DFT results

We ran HSE on MoWCoNi2Si4 (C2) (C2 order with 100% unlike pairs) (remark: doubtful: it includes the strain energy of another functional's geometry) and found that its formation energy per atom is 0.00 eV/atom.
When niobium monosulfide (I4₁md) is calculated with GGA-PBEsol, the formation energy per atom is -1.10 eV/atom.
We ran PET-MAD-S 1.6 (machine-learned potential) on MoNb6Au (Amm2) and found that its formation energy per atom is -0.04 eV/atom.
We ran HSE on RhGa₂ (P4/mmm) (remark: doubtful: it includes the strain energy of another functional's geometry) and found that its formation energy per atom is -0.63 eV/atom.
We ran RPA@r²SCAN on SiSSe (Pmm2) and found that its formation energy per atom is -0.63 eV/atom.
When Mo3Pt12Al (P4/mmm) is calculated with optB88-vdW (remark: doubtful: it includes the strain energy of another functional's geometry), the formation energy per atom is -0.26 eV/atom.
When SbPSe₄ (P-1) is calculated with r²SCAN+D3(BJ), the formation energy per atom is -0.11 eV/atom.
When ZnInPS (R3m) is calculated with GGA-PBEsol, the formation energy per atom is -0.46 eV/atom.
We ran GGA-PBEsol on Pb₃CdSeTe₃ (Cm) and found that its formation energy per atom is -0.37 eV/atom.
When cubic LaCuO₃ is calculated with RPA@r²SCAN, the formation energy per atom is -2.13 eV/atom.
We ran mBEEF on Ir₂PtNi (P4/mmm) and found that its formation energy per atom is 0.08 eV/atom.
We ran MACE-MPA-0 (machine-learned potential) on Co2NiIn (P4/mmm) (remark: doubtful: it relaxed to a cell whose proportions differ from the given one's by over 8%) and found that its formation energy per atom is 0.16 eV/atom.
We ran GGA-PBEsol on Ac₂SeTeBr₂ (P-3m1) and found that its formation energy per atom is -1.76 eV/atom.
We ran GGA-PBEsol on Ti₄SiC₃ MAX phase and found that its formation energy per atom is -0.92 eV/atom.
When TaTi2C (Cmmm) is calculated with GGA-PBEsol, the formation energy per atom is -0.44 eV/atom.
We ran HSE06+D3(BJ) on Zr₂TiTaS₈ (P-3m1) (remark: doubtful: it includes the strain energy of another functional's geometry) and found that its formation energy per atom is -1.56 eV/atom.